{"formula": "Cd4TaNbO9", "sg": "P3c1", "xc": "PET-OMat-S (machine-learned potential)", "lowest Γ-point phonon frequency excluding acoustic modes (imaginary reported as negative) [cm-1]": 42.57}
{"formula": "orthorhombic O", "sg": "Cmme, orthorhombic", "xc": "LDA", "volume per atom [Å³ per atom]": 10.9}
{"formula": "Be2Zn5S4Se3", "sg": "R3m", "xc": "PET-MAD-S 1.6 (machine-learned potential)", "elastic stiffness constant C44 [GPa]": 34.09, "ν (Hill average)": 0.280, "polycrystalline longitudinal elastic wave velocity vl [km s⁻¹]": 5.312, "transverse acoustic velocity vT in polycrystalline form [km s⁻¹]": 2.937, "Debye temperature from elastic constants [K]": 362.7}
{"formula": "monoclinic La2Au2Cu", "sg": "C2/m, monoclinic", "xc": "HSE06", "calculated bandgap [eV]": 0.00}